First-principles data

rev-vdW-DF2 predicts that 5-ML MoSe₂ with AbA/BcB/AbA/CaC/AbA interlayer registry (stacking listed bottom to top, anions in uppercase) (remark: not checked against measurements) has a lattice constant a (taken from the isolated layer and kept fixed) of 3.294 angstrom, a potential step ΔV (upper minus lower vacuum) of 0.1 mV and a 2D polarization Pz (+z upward, normal to the layers) of 0.001 pC/m. r2SCAN ΔSCF on r2SCAN+rVV10 geometries predicts that a C atom (bonded to H and 2 C, and to Ge of the surface; one of 2 alike) of intact adsorbed benzene on adsorbate-free Ge(100) with buckled Ge-Ge dimers in a p(2×2) arrangement (θ = 0.78 nm⁻²) (remark: not checked against measurements) has a core-level C 1s binding-energy shift (relative to C bonded to H and 2 C in gaseous C6H6) of -1.30 eV, an initial-state part of the C 1s shift (relative to C bonded to H and 2 C in gaseous C6H6) of 0.97 eV and a final-state (screening) part of the C 1s shift (relative to C bonded to H and 2 C in gaseous C6H6) of -2.27 eV. harmonic transition-state theory on optB88-vdW//rev-vdW-DF2 predicts that the dissociation of adsorbed H₂O into adsorbed OH and H on CH₂CHCH₂-precovered Ir(111) (2.9 CH₂CHCH₂ per nm²) (1.03 nm² of surface per periodic cell) (remark: the same calculation in rev-vdW-DF2 missed its lab check on clean surfaces' barriers) has a 200 °C forward rate constant, log10(k/s⁻¹) of 5.1, a 300 °C forward rate constant, log10(k/s⁻¹) of 6.0, a 400 °C forward rate constant, log10(k/s⁻¹) of 6.7 and a log10 of the reverse rate constant in s⁻¹ at 300 °C, per site at unit coverages of 7.6. DFT (r2SCAN) gives Sn on Zn's site next to interstitial H in wurtzite ZnO (P63mc) (net spin 1 μB at charge +2 and 0 μB at charge +1) (remark: one charge is never the lowest (negative U); the pair isn't bound at some charges) a mass-weighted lattice relaxation ΔQ between the +2 and +1 charge states of 2.61 amu^½ Å and a ΔR_max between charge states +2 and +1 of 0.29 angstrom. PBEsol on HSE06 geometries predicts that a pair made of a Ba-for-Hf substitution and a Ba-for-Hf substitution in baddeleyite-type hafnium dioxide (charge -1, spin 1/2, about C1 symmetry, nucleus: Ba with 10 O at 2.32 to 3.31 Å, part of the defect, 2.45 Å from the atom with the most spin) (remark: this charge is never the stable one; the isotropic part lacks core polarization) has an isotropic ¹³⁷Ba hyperfine coupling a of 51.2 MHz and an anisotropic ¹³⁷Ba hyperfine parameter b (A∥ = a + 2b) of 26.5 MHz. r2SCAN ΔSCF on HSE06 geometries gives an O atom (bonded to 1 H at 0.99 Å and 2 Si at 1.79 to 1.80 Å; bonded to the added H; at the Si/SiO2 interface at the channel's upper face) at interstitial H (charge +1; 1.0 Å into the amorphous SiO2 from the Si/SiO2 interface at the channel's upper face) in a stack of ZrO2/SiO2 on Si(001) (remark: atoms' shifts narrowly missed their lab check; one small model of the interface) an O 1s core-level shift relative to the mean binding energy inside the defect-free amorphous SiO₂ on the channel's upper face of 1.80 eV. hybrid DFT (HSE06) gives Mn on Ga's site next to Zn on Ga's site in wurtzite GaN (P63mc) (charge +1, spin 1, about Cs symmetry, nucleus: Ga with 4 N at 1.92 to 2.03 Å, 3.2 Å from the atom with the most spin, mean of 2 alike) (remark: the isotropic part lacks core polarization) a ⁶⁹Ga isotropic hyperfine coupling of 25.4 MHz and an axial hyperfine coupling constant b of ⁶⁹Ga (with A∥ = a + 2b) of 1.86 MHz. G0W0@ωB97X-D3(BJ)//ωB97X-D3(BJ) predicts that gaseous MgCl(OSiMe3) (name: chloro(trimethylsiloxo)magnesium) has an EB of occupied level 1 (numbered from the HOMO, degenerate levels grouped) of 10.2 eV. DFT (r2SCAN) gives Hf on Al's site next to Y on Al's site in wurtzite AlN (P63mc) (in its lowest form at each charge) (remark: not checked against measurements) a relaxation volume ΔV_rel of the 0 charge state of 22.3 Å³, a slope of the defect formation energy versus biaxial strain in the (001) plane (tensile positive) for charge state 0 of -482 meV/%, a strain derivative of the defect formation energy for uniaxial stress along [100] (tensile strain positive), charge state 0, minimum over defect orientations of -183 meV/% and a strain derivative of the defect formation energy for uniaxial stress along [100] (tensile strain positive), charge state 0, maximum over defect orientations of -160 meV/%. hybrid DFT (HSE06) predicts that a pair made of a C-for-O substitution and a La-for-Zr substitution in monoclinic zirconium oxide (#14) (charge 0, spin 1/2, on the O site with 4 Zr at a mean 2.21 Å, about C1 symmetry, nucleus: La with 6 O at 2.25 to 2.46 Å and 1 C at 2.57 Å, part of the defect, 2.57 Å from the atom with the most spin) has an atomic spin population (Voronoi partitioning) of 0.028 electrons, a Ns↑ − Ns↓ in the atom's PAW sphere of 0.001 electrons, an integrated p spin density inside the atomic PAW sphere of 0.006 electrons, a d-projected spin magnetization within the atom's PAW sphere of 0.011 electrons and a f-orbital spin population in the atom's PAW sphere of 0.004 electrons. hybrid DFT (HSE06) predicts that a near-interfacial V_Si center in a HfO₂-on-Si(001) stack (0.3 Å into the Si from interface 2, the lower (001) face of Si against HfO2, at a site bonded to 2 O + 2 Si) (remark: one site in one model) has a total spin magnetisation in charge state -2 of 0.00 μB, a minimum O–O distance across the vacancy (q = -2) of 2.73 angstrom and a Hirshfeld spin moment of the Si atom carrying the most spin, charge state -2 of -0.10 μB. PBEsol on r2SCAN geometries gives Si diffusing by the vacancy mechanism in MoC (molybdenum monocarbide) (#187) (Mo-site species + V_Mo pair, chemical-potential range cut off by elemental precipitation or spontaneous vacancies, stability against other compounds not imposed) (remark: the same calculation in r2SCAN missed its lab check; diffusion in real samples may be far faster) a diffusion activation energy at the equilibrium vacancy concentration under Mo-rich conditions of 8.54 eV and a diffusion activation energy at the equilibrium vacancy concentration under C-rich conditions of 8.09 eV. RPBE gives a substitutional S impurity in Ta (tantalum metal) (#229) (remark: the same calculation in PBEsol missed its lab check) a lowest principal value of the force dipole tensor (positive when it dilates the crystal) of -1.1 eV, an intermediate eigenvalue of the elastic dipole tensor (positive for lattice expansion) of -1.1 eV and a largest eigenvalue of the defect force-dipole tensor (positive when the defect expands the lattice) of 0.6 eV. hybrid DFT (HSE06) predicts that interstitial H near the SiO₂ interfaces with the +c and −c polar faces of 4H-SiC (interface model 3) (1.7 Å into the 4H-SiC from interface 1, the Si face, (0001), of 4H-SiC against SiO2, bonded to 1 C at charge +1, bonded to 3 Si at charge -1) (remark: one site in one model; a metastable level; this method missed its lab check; includes rebonding) has a vertical (-1 → 0) level relative to the valence band maximum of 4H-SiC of 0.38 eV, an E(q = 0, geometry of q = -1) − E(q = 0, relaxed geometry) of 1.07 eV and a 1D configuration coordinate offset ΔQ, charge states 0/-1 of 5.9 amu^½ Å. HSE06 on r2SCAN geometries predicts that an O atom (bonded to 3 In and 1 Zn at 2.09 to 2.21 Å) in amorphous In-Zn oxide (In:Zn = 1:1) (defect-free, quenched sample 7) (remark: such values missed their lab check; a learned potential made the glass) has a C_Q (e²qQ/h) of ¹⁷O of -3.05 MHz. DFT (r2SCAN) predicts that an O atom (bonded to 4 Zn; 3.50 Å from the defect) at an O vacancy (charge +2; the missing O was bonded to 4 Zn; nearest metals Zn at 1.9 Å, Zn at 1.9 Å, Zn at 2.1 Å, Zn at 2.3 Å and Zn at 3.4 Å) in amorphous oxide of In and Zn in the atomic ratio 1:5 (remark: not checked against measurements; a learned potential made the glass; includes a lasting rearrangement of the glass; without the cell's charged background, about 0.2 eV higher per unit of positive charge; with the core hole its sign may differ) has an initial-state O 1s core-level shift (CLS) from the mean O binding energy in the defect-free film of 0.04 eV and an initial-state oxygen 1s core-electron binding energy minus that of the same atom without the defect of -0.01 eV.